Sc$_{2}$AlN$_{3}$(110) slab [I4/mmm], 6.6 Å slab; r²SCANh; conduction band minimum below the vacuum level: 2.17 eV
CoNi$_{2}$SiGe$_{5}$ [Imm2]; MACE-MPA-0 (machine-learned potential); heat of formation: -0.20 eV atom⁻¹
Sc3In2AlN6 [P4mm], neutral Sc vacancy (site 2 of 3), 48-atom cell, from the pure elements; PBE; E$_{form}$: 7.85 eV
MgMnGe, (001)-oriented film, film thickness ~13 Å; LDA; largest atomic spin magnetic moment: 1.874 Bohr magnetons